| Crystal | Case | Functional | Remark | Electron affinity (EA) [eV] |
|---|---|---|---|---|
| InSe | 2D sheet, +3% biaxial strain in its plane | HSE06@PBE | - | 3.48 |
| ZrSn3S8 | 2D sheet, +2.4% biaxial strain in its plane | DFT-HSE06 | - | 5.74 |
| SnO | 2D sheet | DFT-r2SCAN | - | 2.36 |
| GeBi2Te4 | 2D sheet, -1% uniaxial strain in its plane, at right angles to a shortest lattice vector | DFT-PBEsol | doubtful | 4.37 |
| Al6Se5S | 2D sheet | rev-vdW-DF2 | - | 4.05 |
| Pb4S2SeTe | sheet | DFT-PBEsol | doubtful | 3.14 |
| Sb2Se2Te | 2D sheet, +1.5% biaxial strain in its plane | revPBE+SOC | doubtful | 4.91 |
| Mo2SSe3 | sheet | vdW-DF-cx | doubtful | 3.81 |
| GeSe | 2D sheet, -1% biaxial strain in its plane | DFT-PBE | - | 3.38 |
| WSSe | 2D sheet, +3% uniaxial strain in its plane, at right angles to a shortest lattice vector, other dimensions held | PBE0@PBE | - | 3.27 |
| Al4Te2SeS | 2D sheet | PBE0@PBE | doubtful | 3.16 |
| PtS2 | 2D sheet, on the lattice of PtSe2 | DFT-PBEsol | - | 4.83 |